r2SCAN (VASP) run on cubic SiC (F-43m, #216), substitutional Sn on the Si site at the (111) intrinsic stacking fault, charge 0, relative to its site in the bulk (remark: not checked against measurements) finished: site energy (0.3 Å from the fault's middle towards the cation face, in hexagonal stacking) = -0.050 eV, site energy (2.2 Å from the fault's middle towards the anion face, in hexagonal stacking) = -0.041 eV, site energy (2.8 Å from the fault's middle towards the cation face, in cubic stacking) = 0.001 eV, site energy (4.7 Å from the fault's middle towards the anion face, in cubic stacking) = 0.004 eV, site energy (12.3 Å from the fault's middle towards the anion face, in cubic stacking) = 0.000 eV